{"compound": "zircon-type ZrSiO₄", "system": "oxygen–silicon divacancy, charge -3, spin 1/2, about Cs symmetry, nucleus: Zr with 7 O at 2.14 to 2.30 Å, with the most spin", "method": "r²SCAN on HSE06 geometries", "Voronoi atomic spin population ρ [electrons]": 0.493}